Calculated properties

Compound, System, Theory, Remark, Result
"zinc- and germanium-codoped wurtzite GaN, with 12.5% and 12.5% of cation sites occupied, respectively", "0 GPa, one Ga36Zn6Ge6N48 quasirandom supercell, lowest of the unconstrained ferroelectric switching paths found, 48 formula units", DFT-PBEsol, not checked against measurements, ferroelectric switching barrier 103.7 meV per formula unit
"vacancy-compensated, anion-doped Pca2₁ ZrO2 with N on 3.12% of anion sites and 1.56% of O sites empty", "(111) film, biaxial strain of 0%, Zr32O61N2 cell, uniform switching in which the structure passes through the tetragonal phase", r²SCAN+rVV10, not checked against measurements, "ferroelectric switching barrier 32.8 meV per formula unit; energy of the switched state relative to the initial state, with the dopant sites unchanged 12.2 meV per formula unit; P_s along c (ΔP/2) 48.9 μC/cm²; spontaneous polarization P_s perpendicular to the film plane 28.5 μC/cm²"
"ZrO2:(Mg,Ta) in the polar Pca2₁ phase, on 3.12% and 6.25% of cation sites respectively", "0 GPa, one Zr29Ta2MgO64 quasirandom supercell, lowest of the unconstrained ferroelectric switching paths found, 32 formula units", DFT (r2SCAN), not checked against measurements, ferroelectric switching barrier 32.6 meV per formula unit
wurtzite AlN with Mg on 8.33% of the cation sites and Ti on 8.33% of the cation sites, "(0001) film at +2% biaxial strain, one quasi-random Al40Mg4Ti4N48 cell, uniform polarization reversal through the layered hexagonal structure", HSE06 on r²SCAN+rVV10 geometries, not checked against measurements, ferroelectric switching barrier 182.3 meV per formula unit
"yttrium-doped HfO2 in the polar Pca2_1 phase, Y on 6.25% of cation sites with compensating V_O on 1.56% of O sites", "(111) thin film, in-plane biaxial strain -1%, one Hf30Y2O63 quasirandom supercell, homogeneous ferroelectric switching with the path passing through the tetragonal polymorph", DFT-PBEsol, not checked against measurements, "ferroelectric switching barrier 62.0 meV per formula unit; energy of the switched state relative to the initial state, with the dopant sites unchanged 17.3 meV per formula unit; P_s along c (ΔP/2) 51.3 μC/cm²"
wurtzite ZnS with 25% Cd on the cation sublattice, "0 GPa, one Zn36Cd12S48 quasirandom supercell, lowest of the unconstrained ferroelectric switching paths found, 48 formula units", DFT (LDA), not checked against measurements, ferroelectric switching barrier 83.6 meV per formula unit
wurtzite AlN:O with 6.25% anion-site substitution and 2.08% of cation sites vacant for charge compensation, "(0001) film at 0% biaxial strain, Al47N45O3 cell, lowest unconstrained path found for polarization reversal in 48 formula units", HSE06 on r²SCAN+rVV10 geometries, not checked against measurements, ferroelectric switching barrier 81.0 meV per formula unit